According to DFT (PBEsol), Al2ScN3 (I-4m2) (-1% uniaxial deformation along [110]) has an average strain perpendicular to the loading direction of 0.395 %.
According to DFT (r2SCAN), TiSiC2 (P3m1) (-1% uniaxial deformation along [1-100]) has an average strain perpendicular to the loading direction of 0.301 %.
At the DFT (PBEsol) level, B2NP (P3m1) (+2.4% uniaxial strain along [1-100]) shows an average strain perpendicular to the loading direction of -0.346 %.
According to DFT (PBEsol), A-type La2O3 (-3.6% uniaxial deformation along [0001]) has an average strain perpendicular to the loading direction of 0.953 %.